Computed values

At the r²SCAN level, Ni3Sn-type GdAl3 shows a net moment of 0.0 μB/atom.
At the r2SCAN+rVV10 level, orthorhombic Lu3Si4 (Cmcm) shows a net moment of 0.0 μB/atom.
At the r²SCAN level, orthorhombic HfTi2O6 (Pbcn) shows a net moment of 0.0 μB/atom.
According to r²SCAN, monoclinic Zr3ON (C2/m) has a net moment of 0.0 μB/atom.
At the r²SCAN level, hexagonal CeOs3B2 (P6/mmm) shows a net moment of 0.0 μB/atom.
At the r2SCAN+rVV10 level, Ag2Zn(CO3)2 (R-3) shows a net moment of 0.0 μB/atom.
At the r²SCAN level, hexagonal Tb3Mn2C6 (P63/m) (remark: 4f moments left out) shows a net moment of 0.3 μB/atom.
According to r²SCAN, hexagonal ScMn6Ge6 (P6/mmm) has a net moment of 0.0 μB/atom.
According to r²SCAN, monoclinic Ti2FeSi2 (C2/m) has a net moment of 0.0 μB/atom.
At the r2SCANh level, CrSn7O16 (R-3) (remark: the magnetic order is undecided) shows a net moment of 0.1 μB/atom.
At the r²SCAN level, tetragonal Sc5GaS4 (I4/m) shows a net moment of 0.0 μB/atom.
According to HSE06, monoclinic MgTeO4 (P2/c) has a net moment of 0.0 μB/atom.
At the HSE06 level, monoclinic Zr3Te2S4 (C2/m) shows a net moment of 0.0 μB/atom.
At the r²SCAN level, KTP-type RbSnO(AsO4) shows a net moment of 0.0 μB/atom.
According to r²SCAN, monoclinic K3AlTe3 (P21/c) has a net moment of 0.0 μB/atom.
At the r²SCAN level, trigonal Al15Ge16WO48 (P312) (remark: the magnetic order is undecided) shows a net moment of 0.0 μB/atom.